First-principles data

optPBE-vdW run on Ca2RuZn3 (R-3m, rhombohedral) finished: density of states N(E) averaged over approximately EF ± 0.4 eV = 0.534 states/eV per atom
r²SCAN+SOC run on IrPt4 (I4/m, tetragonal) finished: density of states N(E) averaged over approximately EF ± 0.4 eV = 1.317 states/eV per atom
optB88-vdW run on Nb8Ni3Ru (C2/m, monoclinic), -2% (001) biaxial strain finished: density of states N(E) averaged over approximately EF ± 0.4 eV = 0.997 states/eV per atom
optB88-vdW run on Ca2Pd2CoNiP4 (C222) finished: density of states N(E) averaged over approximately EF ± 0.4 eV = 0.570 states/eV per atom, spin polarization near the Fermi level = -17.32 %, max. atomic spin moment ms = 0.830 μB
r²SCAN+SOC run on Ta2NbV3Mn6 (Cmmm, orthorhombic), +2% (010) biaxial strain finished: density of states N(E) averaged over approximately EF ± 0.4 eV = 0.374 states/eV per atom
DFT (r2SCAN) run on NiPtPd8Bi2 (C2/m, monoclinic), pressure: 4.5 GPa finished: density of states N(E) averaged over approximately EF ± 0.4 eV = 0.792 states/eV per atom
HSEsol run on Sc2FePd (P4/mmm, tetragonal) finished: density of states N(E) averaged over approximately EF ± 0.4 eV = 0.199 states/eV per atom, frequency of the highest optical mode at Γ in the computed cell = 346.8 cm⁻¹
hybrid DFT (HSE06) run on ZrNbAl2Ga2 (Imm2) finished: density of states N(E) averaged over approximately EF ± 0.4 eV = 0.325 states/eV per atom, Hill-averaged shear modulus GH = 92.48 GPa, VRH-averaged elastic modulus E = 226.4 GPa, frequency of the highest optical mode at Γ in the computed cell = 469.9 cm⁻¹, ΔH_mix relative to ZrNbAl4 (F-43m) and ZrNbGa4 (F-43m) = -34.00 meV/atom, Poisson's ratio (Voigt–Reuss–Hill average) = 0.224
DFT-PBEsol run on Y3SnSb4 (Pm-3m, cubic) finished: density of states N(E) averaged over approximately EF ± 0.4 eV = 0.349 states/eV per atom, frequency of the highest optical mode at Γ in the computed cell = 171.9 cm⁻¹
DFT-PBEsol run on Mg4Ag5PdSn2 (Cm, monoclinic) finished: density of states N(E) averaged over approximately EF ± 0.4 eV = 0.240 states/eV per atom, Hill-averaged shear modulus GH = 24.33 GPa, VRH-averaged elastic modulus E = 66.42 GPa, frequency of the highest optical mode at Γ in the computed cell = 245.4 cm⁻¹, Poisson's ratio (Voigt–Reuss–Hill average) = 0.365, polycrystalline longitudinal sound velocity = 3.902 km s⁻¹
r²SCAN+rVV10 run on Ta2WSnSe8 (P3m1, trigonal) finished: density of states N(E) averaged over approximately EF ± 0.4 eV = 0.421 states/eV per atom
TPSS run on CrWMo2Pt8 (I4/mmm, tetragonal) finished: density of states N(E) averaged over approximately EF ± 0.4 eV = 0.751 states/eV per atom, spin polarization near the Fermi level = 3.09 %, max. atomic spin moment ms = 1.423 μB
DFT (r2SCAN) run on CrTiAs2 (P-3m1), on the lattice of CrHfAs2 finished: density of states N(E) averaged over approximately EF ± 0.4 eV = 0.610 states/eV per atom, frequency of the highest optical mode at Γ in the computed cell = 273.3 cm⁻¹, max. atomic spin moment ms = 3.266 μB
DFT-PBEsol run on Sc5FeSe6 (P-31m, trigonal) (remark: not the ground state) finished: density of states N(E) averaged over approximately EF ± 0.4 eV = 0.652 states/eV per atom, spin polarization near the Fermi level = -26.51 %, Hill-averaged shear modulus GH = 45.36 GPa, VRH-averaged elastic modulus E = 116.1 GPa, C11 = 123.3 GPa, C12 = 48.06 GPa
DFT-PBEsol run on HfTa2W3C6 (P4/mmm, tetragonal), lattice fixed to that of HfTa2Nb3C6 finished: density of states N(E) averaged over approximately EF ± 0.4 eV = 0.405 states/eV per atom
vdW-DF3-opt2 run on Sc2NiIr (Cmmm, orthorhombic) finished: density of states N(E) averaged over approximately EF ± 0.4 eV = 0.538 states/eV per atom
PBEsol+SOC run on Fe4SbAs (Imma) finished: density of states N(E) averaged over approximately EF ± 0.4 eV = 0.982 states/eV per atom, max. atomic spin moment ms = 2.496 μB, max. abs. orbital moment on a single atom = 0.077 μB
hybrid DFT (HSE06) run on FeZnAl (Fmm2, orthorhombic) finished: density of states N(E) averaged over approximately EF ± 0.4 eV = 0.262 states/eV per atom, spin polarization near the Fermi level = -20.89 %, max. atomic spin moment ms = 2.270 μB
BEEF-vdW run on Ba3CaP4As4 (Cm, monoclinic) finished: density of states N(E) averaged over approximately EF ± 0.4 eV = 0.250 states/eV per atom, ΔH_mix relative to BaPAs (P21/m) and CaPAs (P21/m) = 22.78 meV/atom
r²SCAN+D3(BJ)-ATM run on MoZr2N (C2/m, monoclinic) finished: density of states N(E) averaged over approximately EF ± 0.4 eV = 0.673 states/eV per atom
DFT-PBEsol run on Ca3As2P (P-62m, hexagonal), uniaxially strained by +0.75% along [0001] finished: density of states N(E) averaged over approximately EF ± 0.4 eV = 0.113 states/eV per atom, total energy per atom referenced to zero strain = 0.388 meV/atom, applied uniaxial stress (σ > 0 for tension) = 0.608 GPa
hybrid DFT (HSE06) run on LaCu2ZnHg (F222, orthorhombic) finished: density of states N(E) averaged over approximately EF ± 0.4 eV = 0.493 states/eV per atom, ΔH_mix relative to LaCu2Zn2 (I4/mmm) and LaCu2Hg2 (I4/mmm) = 0.453 meV/atom
vdW-DF-cx run on Ag2AuCu5 (Cmmm, orthorhombic) finished: density of states N(E) averaged over approximately EF ± 0.4 eV = 0.293 states/eV per atom
v2-sregTM run on Rh4Co (C2/m, monoclinic) finished: density of states N(E) averaged over approximately EF ± 0.4 eV = 1.301 states/eV per atom, spin polarization near the Fermi level = -8.59 %, max. atomic spin moment ms = 1.828 μB
DFT-PBEsol run on Fe3N2 (I4/mmm), -0.75% uniaxial strain along [100] (remark: not the ground state) finished: density of states N(E) averaged over approximately EF ± 0.4 eV = 1.125 states/eV per atom, frequency of the highest optical mode at Γ in the computed cell = 655.4 cm⁻¹, max. atomic spin moment ms = 2.046 μB, total energy per atom referenced to zero strain = 0.345 meV/atom, applied uniaxial stress (σ > 0 for tension) = -1.627 GPa
r²SCAN+SOC run on Ta3Pd2 (I4/mmm, tetragonal) finished: density of states N(E) averaged over approximately EF ± 0.4 eV = 0.702 states/eV per atom
DFT (r2SCAN) run on BaLa3Al8 (P3m1, trigonal) finished: density of states N(E) averaged over approximately EF ± 0.4 eV = 0.576 states/eV per atom
r²SCAN+rVV10 run on Nb10CrRe (I4/mmm, tetragonal) finished: density of states N(E) averaged over approximately EF ± 0.4 eV = 1.054 states/eV per atom
hybrid DFT (HSE06) run on MoNi4 (I4/m) finished: density of states N(E) averaged over approximately EF ± 0.4 eV = 0.583 states/eV per atom, frequency of the highest optical mode at Γ in the computed cell = 277.0 cm⁻¹
HISS run on Co2AgAl2 (Cm) finished: density of states N(E) averaged over approximately EF ± 0.4 eV = 0.235 states/eV per atom, spin polarization near the Fermi level = -0.16 %, max. atomic spin moment ms = 1.956 μB
rVV10 run on N2Te3O (Cc, monoclinic) finished: density of states N(E) averaged over approximately EF ± 0.4 eV = 0.239 states/eV per atom, Hill-averaged shear modulus GH = 9.15 GPa, VRH-averaged elastic modulus E = 24.57 GPa, Poisson's ratio (Voigt–Reuss–Hill average) = 0.343
HSE12s run on Hf3Te2 (I4/mmm, tetragonal) finished: density of states N(E) averaged over approximately EF ± 0.4 eV = 0.384 states/eV per atom